When ScPbCsI6 in P312 is calculated with r2SCAN+rVV10, the average electron effective mass is 24.00 m0.
We ran hybrid DFT (HSE06) on K7O2BrCl2 in I4/mmm and found that its calculated smallest valence-to-conduction band separation at the same k-point is 2.16 eV and its calculated band gap with SOC is 2.15 eV.
We ran DFT (r2SCAN) on NaRbN4 in I4_1/amd and found that its Bader volume averaged over Rb sites is 25.6 Å³, its Bader volume averaged over Na sites is 8.7 Å³ and its Bader volume averaged over N sites is 17.5 Å³.
We ran DFT (r2SCAN) on TiNiSi-type PdYbSb and found that its wavelength at the reflectance minimum is 600 nm and its reflectance at the dip minimum is 33 %.